Computed values

We ran DFT-PBEsol on wurtzite ZnS (P6₃mc, no. 186) (P = 10 GPa) and found that its Θ_D (elastic) is 334.7 K. When ZnS (phase not stated) at ambient pressure is measured, the Debye temperature is 336 K.

We ran RPBE on AuAg₂Sb (P3m1, no. 156) and found that its calculated energy gap is 0.0 eV.

When BN (Fmm2) (+1% biaxial strain in the (010) plane) is calculated with DFT (LDA), the calculated energy gap is 3.2 eV. In experiments on unstrained BN (phase not stated), the band gap is 5.8 eV (298 K).

When rock-salt NaCl (Fm-3m, no. 225) is calculated with DFT (LDA), the orientationally averaged effective hole mass (harmonic average) is 1.194 m_0.